First-principles data

- Na2InAl in F-43m, lattice parameters set to Na2InGa values: DFT (PBEsol) DOS within ~0.2 eV of EF 0.195 states/eV per atom, Fermi-surface average of vF 6.345 10⁵ m/s, Voigt–Reuss–Hill shear modulus 18.10 GPa, modulus of elasticity (Hill average) 45.54 GPa, c11 47.12 GPa, c12 23.49 GPa
- HfZrSnSe6 in P3m1: HSE06@PBE theoretical smallest direct gap 1.693 eV
- In2TeS in Fmmm: r2SCAN meta-GGA (remark: doubtful: the gap is so narrow that the bands may be inverted) electron effective mass m* 0.55 mₑ
- CoPt2Ni in Pmmm: SevenNet-l3i5 (machine-learned potential) bulk modulus 220 GPa